Simulation summary

Task: estimate the PBEsol on r2SCAN geometries result for nickel impurity atoms dissolved in copper dialuminide (CuAl2) (space group I4/mcm) (chemical potentials bounded by the elemental phases or spontaneous vacancy formation, competing compounds not considered) (remark: the same calculation in r2SCAN missed its lab check).
Answer: activation energy for Al-vacancy-mediated diffusion at equilibrium under Cu-rich conditions, referenced to the most stable site 2.93 eV and Q (V_Al mechanism, equilibrium, Al-rich, from the most stable site) 3.97 eV

Task: estimate the PBEsol on r2SCAN geometries result for platinum impurity atoms dissolved in nickel monoaluminide (NiAl) (space group Pm-3m) (chemical potentials bounded by the elemental phases or spontaneous vacancy formation, competing compounds not considered) (remark: the same calculation in r2SCAN missed its lab check; this route is in doubt).
Answer: activation energy for Al-vacancy-mediated diffusion at equilibrium under Ni-rich conditions, referenced to the most stable site 2.84 eV and Q (V_Al mechanism, equilibrium, Al-rich, from the most stable site) 6.01 eV

Q: What does PBEsol on r2SCAN geometries give for tungsten impurity atoms dissolved in titanium trialuminide (TiAl3) (space group I4/mmm) (chemical potentials bounded by the elemental phases or spontaneous vacancy formation, competing compounds not considered) (remark: the same calculation in r2SCAN missed its lab check; this route is in doubt)?
A: The activation energy for Al-vacancy-mediated diffusion at equilibrium under Ti-rich conditions, referenced to the most stable site is 2.82 eV and the Q (V_Al mechanism, equilibrium, Al-rich, from the most stable site) is 5.51 eV.

Task: estimate the DFT-r2SCAN result for silicon impurity atoms dissolved in scandium trialuminide (Al3Sc) (space group Pm-3m) (chemical potentials bounded by the elemental phases or spontaneous vacancy formation, competing compounds not considered) (remark: this method missed its lab check).
Answer: Q (V_Al mechanism, equilibrium, Al-rich, from the most stable site) 2.49 eV and activation energy for Al-vacancy-mediated diffusion at equilibrium under Sc-rich conditions, referenced to the most stable site 1.84 eV